DFT results

compound & symmetry & theory & ΔHf [eV/atom] & measured \\
\hline
Cs2SbBr6 & Fm-3m & vdW-DF-cx & -1.20 & Cs2SbBr6 (I41/amd): formation enthalpy -268.3 kcal/mol (298 K) \\
Sc2Pd2Pb & P4/mbm & GGA-PBEsol & -0.79 & - \\
NiPdO4 & P2/c & r2SCAN+rVV10 & -0.68 & - \\
LiYSn & F-43m & GGA-PBE & -0.47 & - \\
Th(NH2)N & P21 & r2SCAN+rVV10 & -1.09 & - \\
KCuSc2S4 & R3m & r²SCAN & -1.75 & - \\
Zr2InCBi & R3m & r²SCAN & -0.60 & - \\
Bi4V2O11 & Cm & r²SCAN & -1.87 & - \\
CuMo6S8 & P1 & r²SCAN & -0.74 & - \\
TlInCl6 & R-3 & r2SCAN+rVV10 & -1.15 & - \\
ordered Mg0.5Zn0.5O & I41/amd & r²SCAN & -2.27 & - \\
HfSn2S6 & P-3m1 & r2SCAN+rVV10 & -0.95 & - \\